Computed values

Within r²SCAN+rVV10, C12H10Cl3N2Sb (P-1, #2) is found to have an energy separation between the two highest valence bands of 0.18 eV.
Within r2SCAN, Li2SrGeS4 (I-42m, #121) is found to have an energy separation between the two highest valence bands of 0.36 eV.
Within r²SCAN+rVV10, aluminum arsenite (R-3, #148) is found to have an energy separation between the two highest valence bands of 1.11 eV.
Within r²SCAN+rVV10, Li2AgBiBr6 (C2, #5) is found to have an energy separation between the two highest valence bands of 0.09 eV.
CN3SO2F3 (P21/c) was studied in r²SCAN+rVV10, where its energy separation between the two highest valence bands equals 0.00 eV.
Within r²SCAN+rVV10, C24H16Mo3N4O9 (C2) is found to have an energy separation between the two highest valence bands of 0.16 eV.
Within r²SCAN+rVV10, C14H4N4O2S2 (P21/c, #14) is found to have an energy separation between the two highest valence bands of 0.00 eV.
CaGeF4 (Amm2, #38) was studied in r2SCAN, where its energy separation between the two highest valence bands equals 2.59 eV.